Calculations on a neutral vacant Ge site (Vac(Ge)) in ordered Ge₀.₂₅Si₀.₇₅O₂ (P2/m) (48-atom supercell) with LDA (remark: doubtful: the moment doesn't fit the electron count, so bands are partly filled on this k-mesh) yield a cell spin magnetic moment of 2.477 μ_B and a maximum spin magnetic moment on a single atom of 0.258 μ_B.
Calculations on a neutral vacant Ti site (Vac(Ti)) (site 1 of 2) in ordered TiPtGe₀.₅Si₀.₅ (P4̄m2) (48-atom simulation cell, -0.75% equibiaxial strain parallel to (001)) with PBEsol (remark: doubtful: the moment doesn't fit the electron count, so bands are partly filled on this k-mesh) yield a cell spin magnetic moment of 1.362 μ_B and a maximum spin magnetic moment on a single atom of 0.068 μ_B.
Calculations on a Zn-on-Li substitution (Zn(Li)) (site 1 of 2) in ordered Li₀.₈Na₀.₂F (I4/mmm) (1/20 substitution) with LDA (remark: doubtful: a missing or small moment may come from starting with too little spin, or none) yield a cell spin magnetic moment of 0.000 μ_B and a maximum spin magnetic moment on a single atom of 0.000 μ_B.
Calculations on a neutral vacant Ba site (Vac(Ba)) in rock-salt barium monotelluride (32-atom supercell) with AM05 (remark: doubtful) yield a cell spin magnetic moment of 0.220 μ_B and a maximum spin magnetic moment on a single atom of 0.018 μ_B.
Calculations on a neutral Cs vacancy in α-CsCl (Pm-3m) (32-atom cell) with PBE (remark: doubtful: the moment doesn't fit the electron count, so bands are partly filled on this k-mesh) yield a cell spin magnetic moment of 0.746 μ_B and a maximum spin magnetic moment on a single atom of 0.053 μ_B.
With vdW-DF-cx, we obtain for a neutral vacant F site (Vac(F)) (site 2 of 3) in F₆LiNa₅ (P3̄m1) (36-atom supercell) (remark: doubtful) a cell spin magnetic moment of 1 μ_B.
Calculations on a Zn-on-Al substitution (Zn(Al)) in AlMgO₄Sc (R3m) (1/4 substitution) with r2SCAN yield a cell spin magnetic moment of 1 μ_B and a maximum spin magnetic moment on a single atom of 0.235 μ_B.
With PBE+D3(BJ), we obtain for a neutral Ga antisite on the Te site (Ga(Te)) in ordered GaTe₀.₅Se₀.₅ (P6₃mc) (32-atom supercell) (remark: doubtful: the moment doesn't fit the electron count, so bands are partly filled on this k-mesh) a cell spin magnetic moment of 0.778 μ_B and a maximum spin magnetic moment on a single atom of 0.100 μ_B.
Calculations on a neutral vacant N site (Vac(N)) (next to 2 Ge and 1 Si) in ordered Si₁.₅Ge₁.₅N₄ (R3) (28-atom supercell) with LAK yield a cell spin magnetic moment of 1 μ_B and a maximum spin magnetic moment on a single atom of 0.232 μ_B.
With PBE+D3(BJ), we obtain for a Te-on-As substitution (Te(As)) in ordered AlAs₀.₅Sb₀.₅ (P3m1) (1/9 substitution) (remark: doubtful) a cell spin magnetic moment of 0.000 μ_B and a maximum spin magnetic moment on a single atom of 0.000 μ_B.
With LDA, we obtain for an As-on-S substitution (As(S)) (site 1 of 2) in a sheet of Hf₃S₅Se (x_As = 20%) (remark: doubtful) a cell spin magnetic moment of 0.356 μ_B and a maximum spin magnetic moment on a single atom of 0.157 μ_B.
With PBEsol, we obtain for an Yb-on-Ti substitution (Yb(Ti)) in O₈Si₃Ti (P2/m) (1/4 substitution) (remark: doubtful) a cell spin magnetic moment of 1.466 μ_B and a maximum spin magnetic moment on a single atom of 0.890 μ_B.
With r2SCAN+D3(BJ), we obtain for As substituting for S in corderoite (Hg3S2Cl2) (I213) (1 in 8) a cell spin magnetic moment of 1 μ_B and a maximum spin magnetic moment on a single atom of 0.309 μ_B.
With optB88-vdW, we obtain for a neutral Ga vacancy (site 1 of 3) in Ga7Te10 (R32) (34-atom cell) (remark: doubtful: the moment doesn't fit the electron count, so bands are partly filled on this k-mesh) a cell spin magnetic moment of 0.900 μ_B and a maximum spin magnetic moment on a single atom of 0.097 μ_B.
With PBE, we obtain for a Ge-on-P substitution (Ge(P)) in ordered KPbP₀.₅Sb₀.₅ (P3m1) (1/4 substitution) (remark: doubtful) a cell spin magnetic moment of 0.112 μ_B and a maximum spin magnetic moment on a single atom of 0.027 μ_B.
Calculations on the neutral Li interstitial (Liᵢ) in ordered Hf₀.₅Zr₀.₅SiO₄ (I4̄m2) (36-atom supercell) with PBEsol (remark: doubtful) yield a cell spin magnetic moment of 1 μ_B.
With HSE06, we obtain for a P-on-Se substitution (P(Se)) in MoSSe (P6̄m2) (1/8 substitution) (remark: doubtful) a cell spin magnetic moment of 0.500 μ_B and a maximum spin magnetic moment on a single atom of 0.104 μ_B.
Calculations on a Pb-on-vanadium substitution (Pb(V)) in B₂InO₆V (R3̄) (1/4 substitution) with PBE yield a cell spin magnetic moment of 4.999 μ_B and a maximum spin magnetic moment on a single atom of 1.591 μ_B.
Calculations on a neutral Al vacancy (site 4 of 4) in InAl4Sb5 (Cm) (30-atom cell) with PBEsol (remark: doubtful) yield a cell spin magnetic moment of 0.026 μ_B and a maximum spin magnetic moment on a single atom of 0.002 μ_B.
Calculations on a Sc-on-Zr substitution (Sc(Zr)) (4-fold site) in GeO₈Zr₃ (I4̄2m) (1/6 substitution) with PBEsol yield a cell spin magnetic moment of 0.952 μ_B and a maximum spin magnetic moment on a single atom of 0.092 μ_B.
Calculations on a neutral vacant Zr site (Vac(Zr)) (next to 6 Se) in S₂Se₄Zr₃ (P3̄m1) (36-atom supercell) with PBE+D3(BJ) (remark: doubtful) yield a cell spin magnetic moment of 0.223 μ_B and a maximum spin magnetic moment on a single atom of 0.027 μ_B.
Calculations on a P-on-O substitution (P(O)) in a sheet of tungsten(IV) oxide (x_P = 4.17%) with HSE06 (remark: doubtful) yield a cell spin magnetic moment of 0.499 μ_B and a maximum spin magnetic moment on a single atom of 0.034 μ_B.
With PBE, we obtain for an Ag-on-Ca substitution (Ag(Ca)) in CaCdF₄ (Pmmn) (1/4 substitution) a cell spin magnetic moment of 1 μ_B and a maximum spin magnetic moment on a single atom of 0.567 μ_B.
Calculations on a neutral vacant F site (Vac(F)) in lithium fluoride (32-atom supercell) with PBE+D3(BJ) yield a cell spin magnetic moment of 1 μ_B and a maximum spin magnetic moment on a single atom of 0.137 μ_B.